Sn2InCu6Rh3 (space group C2/m, No. 12), under +1.5% shear between [010] and [100]
functional: r²SCAN
density of states N(E) averaged over approximately E_F ± 0.4 eV: 0.359 states/eV per atom
strain-induced change in total energy: 0.681 meV/atom
τ_shear: 1.033 GPa